B2GP-PLYP-D3(BJ)//ωB97X-D3(BJ) predicts that the gas-phase DEA reaction TeHI + e⁻ → TeI⁻ + H (remark: not checked against measurements) has a thermodynamic threshold (T = 0 K) of 0.12 eV. harmonic transition-state theory on rev-vdW-DF2 predicts that the reaction HCHO* → HCO* + H* on Ru(10-15) (remark: this method missed its lab check on barriers) has a log10 of the forward rate constant in s⁻¹ at 200 °C of 11.8, a log10 of the forward rate constant in s⁻¹ at 300 °C of 12.0, a log10 of the forward rate constant in s⁻¹ at 400 °C of 12.2, a log10 of the reverse reaction rate per site in s⁻¹ at unit coverages and 300 °C of 6.5 and a log10 of the reactive sticking coefficient at 300 °C of 0.0. r2SCAN meta-GGA predicts that Hf$_{0.5}$Zr$_{0.5}$O$_2$ in the tetragonal P42/nmc structure with Cr replacing 6.25% of the cations, charge-balanced by vacancies on 1.56% of the O sites (zero external stress, random alloy modelled by one Hf$_{15}$Zr$_{15}$Cr$_2$O$_{63}$ SQS) (remark: not checked against measurements; the tetragonal cell is distorted, and is tetragonal only on average) has a calculated energy gap (counting any defect levels) of 2.1 eV. r2SCAN meta-GGA predicts that an O atom (bonded to 4 In; to 3 In without the defect; 3.06 Å from the defect) at interstitial H (charge -1; as H on metal; nearest metals In at 1.8 Å, In at 2.0 Å, Ga at 3.2 Å, In at 3.3 Å and Zn at 3.5 Å) in amorphous InGaZnO_x (In/Ga/Zn molar ratio 10/1/1) (remark: such values missed their lab check; a learned potential made the glass; usually not the lowest form at this charge) has a ¹⁷O quadrupole coupling constant (C_Q) of 2.33 MHz and an electric field gradient asymmetry parameter of 0.42.